Computed values

## TiWAl₆ (space group C2/m)
GGA-PBEsol results
mass per unit volume: 5.402 g/cm³
avg. NN distance rNN: 2.680 Å
cell length a: 9.218 Å
b-axis lattice constant: 3.776 Å
lattice parameter c: 7.626 Å
conventional unit cell angle β: 114.3 deg